DFT results

Crystal, Symmetry, System, Method, Remark, Result
HfTi4N4, I4/m, "Bi substituting for Ti, 1 in 16", OFR2, -, density of states within about 0.4 eV of the Fermi energy 0.467 states/eV per atom
Ba₃Bi₂O₉Sc, No. 164, "neutral Bi vacancy, 30-atom host supercell", PBEsol, -, density of states within about 0.4 eV of the Fermi energy 0.702 states/eV per atom
B₂In₃Rh₆Sn₂, No. 189, "neutral antisite Sn on the In sublattice, 26-atom host supercell", HISS, -, density of states within about 0.4 eV of the Fermi energy 0.239 states/eV per atom
Ba₃Sr, No. 187, "Lu incorporated on the Ba sublattice (next to 12 Ba), 1-in-27 replacement", r2SCAN, -, density of states within about 0.4 eV of the Fermi energy 1.681 states/eV per atom
Au, No. 229, "Fe at a substitutional site, 1-in-32 replacement", r2SCAN, "doubtful: the run may have ended in a false, metastable or unconverged electronic or spin state", density of states within about 0.4 eV of the Fermi energy 0.318 states/eV per atom; degree of spin polarisation around EF -15.28 %; total magnetic moment per cell 3.07 Bohr magnetons; maximum local spin moment 3.348 Bohr magnetons
N₆TiZr₅, No. 174, -, r2SCAN, -, density of states within about 0.4 eV of the Fermi energy 0.515 states/eV per atom; excess enthalpy over a mechanical mixture of P-62m TiN and P-62m ZrN 26.70 meV atom⁻¹
cubic antiperovskite Ba₃NSn, -, "In incorporated on the Sn sublattice, 1-in-8 replacement", HISS, -, density of states within about 0.4 eV of the Fermi energy 0.961 states/eV per atom
AlCa₂Rh₃, No. 166, -, MS-B86bl, -, density of states within about 0.4 eV of the Fermi energy 0.625 states/eV per atom